DFT results

HSE06-D3(BJ)//r²SCAN+rVV10 run on amorphous HfO2 with 6.7 OH per nm², reaction HfCl4 → HfCl3* + Cl* at a full inhibitor layer of ethanethiol (bound by EtSH + OH* → C2H5S* + H2O; 3.3 per nm²), 1.19 nm² cell (remark: not checked against measurements; one patch of a glass that a learned potential made; the top may be a constrained point on the way into the layer) finished: apparent activation energy relative to the separated reactants = -0.53 eV, increase in TS energy caused by the inhibitor, relative to the uninhibited surface, each at its best site = 1.84 eV